HfAu2 intermetallic in I4/mmm was studied in MACE-MPA-0 (a learned potential that was trained on PBE), at its own relaxed structure and not DFT's, where its energy of formation equals -0.57 eV per atom.